First-principles data

Task: estimate the DFT (PBE) result for Lu4Cr3Ga16 in P4/mmm.
Answer: net magnetic moment μ 0.35 μB/atom

Task: estimate the PBE+D2 result for SbVSe₄ in P6̄m2 ((0001) plane strained biaxially by +2%).
Answer: net magnetic moment μ 0.15 μB/atom

Task: estimate the DFT (PBE) result for HfVN₂ in Pmmm ((001) plane strained biaxially by -2.25%).
Answer: net magnetic moment μ 0.00 μB/atom

When CrAs (zincblende, F-43m) is measured, the saturation moment per atom is 1.5 μB (film, 300 K, epitaxial on GaAs(001), field in plane, SQUID magnetometry).
Task: estimate the DFT-LDA result for orthorhombic chromium arsenide.
Answer: net magnetic moment μ 0.00 μB/atom

Q: What does DFT (r2SCAN) give for SmPd₂Ga₂ in I4/mmm?
A: The net magnetic moment μ is 1.20 μB/atom.

Task: estimate the DFT (PBE) result for RuNbO₄ in Cmmm ((001) plane strained biaxially by +2.4%).
Answer: net magnetic moment μ 0.18 μB/atom

Task: estimate the DFT (PBE) result for cubic PbVO₃ (FM state).
Answer: net magnetic moment μ 0.09 μB/atom

Q: What does optB88-vdW give for Co₂Cu₂Al in Imm2 (-1% uniaxial strain parallel to [100])?
A: The net magnetic moment μ is 0.48 μB/atom.

Q: What does DFT (PBE) give for VAl₂Sn₃ in C222₁?
A: The net magnetic moment μ is 0.00 μB/atom.

Task: estimate the DFT (PBEsol) result for copper metavanadate in P1̄.
Answer: net magnetic moment μ 0.11 μB/atom

In the lab, PdCo (phase not stated) shows a saturation moment per atom of 1.16 μB.
Q: What does DFT (PBE) give for PdCo in R3̄m?
A: The net magnetic moment μ is 1.08 μB/atom.

Task: estimate the PBE+U result for InSbNi₂O₆ in R3 (-3% biaxial strain in (0001), no Poisson relaxation).
Answer: net magnetic moment μ 0.00 μB/atom

Task: estimate the DFT (PBEsol) result for NiCu in Pm-3m.
Answer: net magnetic moment μ 0.10 μB/atom

Task: estimate the PBE+D3(BJ) result for Ti₂VS₂Se₄ in P3m1 (uniaxial [11̄00] strain of +1.5%, laterally clamped).
Answer: net magnetic moment μ 0.11 μB/atom

Task: estimate the SCAN result for Ba₂MnNiO₆ in P4/mmm.
Answer: net magnetic moment μ 0.52 μB/atom

Q: What does PBE+U give for Fe₂Tc₂O₇ in I4₁/amd?
A: The net magnetic moment μ is 0.00 μB/atom.